Simulation summary

Q: What does rev-vdW-DF2//r²SCAN+rVV10 give for MoOCl4 adsorbed on a full inhibitor layer of butanal (bound by butanal → C4H7O* + ½ H2; 5.6 per nm²), less one molecule per cell, on bare (100) face of TiN (1.78 nm² periodic slab model) (remark: not checked against measurements; its electronic state is in doubt; the adsorbed precursor is ionized, so this holds only at about one per cell)?
A: The molecular adsorption energy, E(surface + molecule) − E(surface) − E(molecule) is -1.32 eV.

Q: What does r²SCAN+rVV10 give for H2 adsorbed on bare CoSi2(111), ending in a Si-Co-Si trilayer (1.10 nm² cell) (remark: not checked against measurements)?
A: The molecular adsorption energy, E(surface + molecule) − E(surface) − E(molecule) is -0.04 eV.

Q: What does r²SCAN-D4//ωB97X-D3(BJ) give for the gas-phase dissociative ionization e⁻ + TaMeCl2 → TaCl2 + CH3⁺ + 2 e⁻ (remark: not checked against measurements; a ground state's spin is unsure)?
A: The thermochemical threshold Eth(0 K) is 13.08 eV.

Q: What does ωB97M-V/SMD//B3LYP-D4 give for the 2nd TS for Si-O cleavage with HF2⁻(aq) as the etching species and the Si(OH)3-OSiH3 cluster standing in for SiO2 (1 further explicit water, etchant at 1 mol/L, associative path; at this point: Si-O breaks and H transfer)?
A: The Si-O WBO (bond to leaving group) is 0.27, the central Si atomic charge (IAO) is 1.94 e and the IAO charge q(O) of the leaving atom is -0.89 e.